DFT results

r2SCAN on r2SCAN+rVV10 geometries gives an N atom (bonded to 2 C and Hf, and to Si of the surface; one of 3 alike) of intact adsorbed Hf(NMe2)4 on clean β-Si3N4(0001) surface (coverage 0.67 × 10¹⁴ cm⁻²) (remark: the surface is metastable, as it has a lower form; partly dissociated, with a bond stretched by over 18%) a ground-state QTAIM charge of N of -1.51 e, a final-state Bader charge of N, including the core-hole charge of -1.32 e, a number of electrons gained by the adsorbate on core-hole formation from Bader analysis, which overestimates the charge transfer of 0.22 and a range (max − min) of N 1s shifts over like atoms in the initial-state approximation of 0.06 eV.

DFT (r2SCAN) predicts that an As_{Al} center in wurtzite AlN (charge state 0) has a N Bader charge (mean of 3 atoms, 1.9 Å from defect centre) of -2.06 e, an atoms-in-molecules (AIM) charge of one nitrogen atom 2.7 Å from the defect's center of -2.34 e, an Al Bader charge (mean of 6 atoms, 3.1 Å from defect centre) of 2.40 e, an Al Bader charge (mean of 5 atoms, 3.2 Å from defect centre) of 2.40 e, an atoms-in-molecules (AIM) charge of one aluminum atom 4.7 Å from the defect's center of 2.42 e and a N Bader charge (mean of 3 atoms, 4.9 Å from defect centre) of -2.39 e.

r2SCAN on r2SCAN+rVV10 geometries predicts that an N atom (bonded to 2 H and N, and to Rh of the surface; one of 2 alike) of intact adsorbed N2H4 on clean Rh(111) (coverage 1.01 × 10¹⁴ cm⁻²) has a ground-state QTAIM charge of N of -0.79 e, a final-state Bader charge of N, including the core-hole charge of -1.00 e and a number of electrons gained by the adsorbate on core-hole formation from Bader analysis, which overestimates the charge transfer of 0.69.

DFT (r2SCAN) gives the (N_{i}–Al_{Ga}) defect complex in wurtzite GaN (P63mc, #186) (charge state -1) an atoms-in-molecules (AIM) charge of one nitrogen atom 2.7 Å from the defect's center of -1.77 e, an atoms-in-molecules (AIM) charge of one gallium atom 2.8 Å from the defect's center of 1.63 e, a Ga Bader charge (mean of 2 atoms, 3.0 Å from defect centre) of 1.62 e, a N Bader charge (mean of 2 atoms, 3.2 Å from defect centre) of -1.61 e, an atoms-in-molecules (AIM) charge of one nitrogen atom 3.3 Å from the defect's center of -1.61 e and an atoms-in-molecules (AIM) charge of one gallium atom 3.3 Å from the defect's center of 1.61 e.

r2SCAN on r2SCAN+rVV10 geometries predicts that an N atom (bonded to 3 C, and to Si of the surface) of intact adsorbed NMe3 on dehydrated amorphous SiO2 with strained, exposed Si sites and 1.4 free OH/nm² (coverage 0.69 × 10¹⁴ cm⁻²) (remark: one small patch, and a learned potential made the glass; the surface is metastable, as it has a lower form) has a ground-state QTAIM charge of N of -1.26 e, a final-state Bader charge of N, including the core-hole charge of -1.21 e and a number of electrons gained by the adsorbate on core-hole formation from Bader analysis, which overestimates the charge transfer of 0.14.

r2SCAN on r2SCAN+rVV10 geometries gives an N atom (in N2; bonded to N) of reacted N2O (split into N2 (on Mo) and O (on Mo)) on Mo(110), with half a layer of O in threefold hollows (2×1) (coverage 0.89 per nm²) (remark: other products may be lower) a ground-state QTAIM charge of N of 0.33 e, a final-state Bader charge of N, including the core-hole charge of -0.61 e and a number of electrons gained by the adsorbate on core-hole formation from Bader analysis, which overestimates the charge transfer of 1.05.

r2SCAN on r2SCAN+rVV10 geometries gives an N atom (bonded to 3 C, and to Ti of the surface) of intact adsorbed NMe3 on clean TiN(100) slab (coverage 0.86 × 10¹⁴ cm⁻²) a ground-state QTAIM charge of N of -1.12 e.

r2SCAN on r2SCAN+rVV10 geometries gives an N atom (in C2H6N; bonded to 2 C, and to Si of the surface) of the adsorbed product of the step SiMe3(NMe2) → SiMe3* + NMe2* on bare Si(100), with buckled dimers (p(2×2)) (coverage 0.85 per nm²) (remark: the product may have lower forms) a ground-state QTAIM charge of N of -1.57 e, a final-state Bader charge of N, including the core-hole charge of -1.35 e and a number of electrons gained by the adsorbate on core-hole formation from Bader analysis, which overestimates the charge transfer of 0.17.

DFT (r2SCAN) gives TaN (P-6m2) (WC-type structure) a Bader charge of N (on the site beside 6 Ta) of -1.64 e and a Bader charge of Ta (on the site beside 6 N) of 1.64 e.

r2SCAN on r2SCAN+rVV10 geometries gives an N atom (in C4H12NSi; bonded to 2 C and Si, and to Si of the surface) of reacted SiH3(NEt2) (split into C4H12NSi (on Co and Si) and H (on Co and Si)) on clean CoSi2(111) surface with Si–Co–Si trilayer termination (coverage 0.91 × 10¹⁴ cm⁻²) (remark: other products may be lower) a ground-state QTAIM charge of N of -1.60 e, a final-state Bader charge of N, including the core-hole charge of -1.38 e and a number of electrons gained by the adsorbate on core-hole formation from Bader analysis, which overestimates the charge transfer of 0.53.

r2SCAN on r2SCAN+rVV10 geometries gives an N atom (in C12H31N4W; bonded to H, 2 C and W; donating an H bond to O) of reacted W(NtBu)2(NMe2)2 (turned into C12H31N4W (with H from the slab, on O)) on Al2O3 (amorphous, 7.2 surface OH per nm²) (coverage 0.45 × 10¹⁴ cm⁻²) (remark: one small patch, and a learned potential made the glass; the surface is metastable, as it has a lower form; other products may be lower) a ground-state QTAIM charge of N of -1.22 e, a final-state Bader charge of N, including the core-hole charge of -1.23 e and a number of electrons gained by the adsorbate on core-hole formation from Bader analysis, which overestimates the charge transfer of 0.11.

DFT (r2SCAN) gives the (Vac_{O}–F_{O}) defect complex in Si2N2O (Cmc21, #36) (charge state +1) a N Bader charge (mean of 2 atoms, 4.2 Å from defect centre) of -2.29 e and a N Bader charge (mean of 2 atoms, 4.3 Å from defect centre) of -2.30 e.